Computed values

Crystal & Space group & Functional & Remark & Result \\
\hline
Ga3 Pu2 Zn1 & P6/mmm & DFT-r2SCAN & - & largest atomic moment 5.18 μB; magnetisation 1.12 T; size of the spin polarisation at Fermi level 64 %; lead of parallel spins over the best other order 68 meV per magnetic atom \\
Hf1 N1 Ti1 Zn1 & P6₃mc & DFT-r2SCAN & - & net moment 0.00 μB/atom \\
3R-LiTiS2 & R-3m & r²SCAN+rVV10 & - & spin polarisation of the current, negative for the minority spin 58 %; root-mean-square Fermi velocity 3.07 10⁵ m/s; lowest plasma frequency of any direction 0.93 eV; resistivity times mean free path 34.3 10⁻¹⁶ Ω m²; resistivity times mean free path, along the best axis 24.7 10⁻¹⁶ Ω m²; resistivity times mean free path, along the worst axis 157.0 10⁻¹⁶ Ω m² \\
Li2 O6 Te1 Ti1 & Pnn2 & r²SCAN with independent particles and HSE06's gap, where absorption reaches 1 per μm & 0.40 eV above the gap & photon energy at which absorption reaches 1 per μm 4.73 eV \\
Ca3 Cd1 S4 & P4̄3m & DFT-r2SCAN & - & bulk modulus 45 GPa \\
Pr1 Sc1 Si1(001) surface & I4/mmm & DFT-r2SCAN & - & surface energy 0.73 J/m2 \\
low-temperature GeS₂ & Fdd2 & TASK & - & calculated excess of the least direct gap over the band gap in TASK 0.08 eV \\
Ba1 Cd1 Rh1(101) surface & Pnma & DFT-r2SCAN & - & surface energy 0.54 J/m2 \\